Formula	Symmetry	Functional	Remark	E_mix (ref. EuZn₂P₂ and EuZn₂As₂, both P-3m1) [meV atom⁻¹]
Eu3Zn6As4P2	C2/m	PBE+D3(BJ)+U	doubtful: it includes the strain energy of another functional's geometry	2.612